First-principles data

Q: What does DFT-PBEsol give for MgHf$_{4}$N$_{5}$ in Immm, No. 71?
A: The θ$_{D}$ from the mean sound velocity is 570.3 K.

Task: estimate the DFT-r2SCAN result for HfPt$_{2}$Ni in I4/mmm, No. 139.
Answer: θ$_{D}$ from the mean sound velocity 316.2 K

Task: estimate the DFT-HSE06 result for SrH$_{2}$F$_{4}$ in Fddd, No. 70.
Answer: θ$_{D}$ from the mean sound velocity 326.3 K

Task: estimate the DFT-PBEsol result for FeNiAl$_{2}$ in P4/mmm, No. 123.
Answer: θ$_{D}$ from the mean sound velocity 623.7 K

Task: estimate the vdW-DF-cx result for ZrIr$_{2}$Pd in P4/mmm, No. 123.
Answer: θ$_{D}$ from the mean sound velocity 389.3 K

Task: estimate the vdW-DF2 result for CdH$_{2}$F$_{4}$ in Fddd, No. 70.
Answer: θ$_{D}$ from the mean sound velocity 313.3 K

Task: estimate the DFT-r2SCAN result for Sc$_{3}$Pt$_{4}$Zn$_{2}$ in C2/m, No. 12.
Answer: θ$_{D}$ from the mean sound velocity 248.1 K

Task: estimate the DFT-PBEsol result for Sr$_{2}$ZnH$_{6}$ in P$\bar{3}$m1, No. 164.
Answer: θ$_{D}$ from the mean sound velocity 468.6 K

Q: What does DFT-PBEsol give for TiIrSi in Pnma?
A: The θ$_{D}$ from the mean sound velocity is 447.2 K.

Q: What does DFT-PBEsol give for La$_{3}$Cu$_{2}$Ga$_{4}$ in C2/m, No. 12?
A: The θ$_{D}$ from the mean sound velocity is 284.9 K.

Task: estimate the DFT-r2SCAN result for ordered Mg$_{0.6}$Hg$_{0.4}$Te in I$\bar{4}$m2, No. 119.
Answer: θ$_{D}$ from the mean sound velocity 164.8 K

Task: estimate the BLYP result for 9R-BaGeO$_{3}$.
Answer: θ$_{D}$ from the mean sound velocity 414.4 K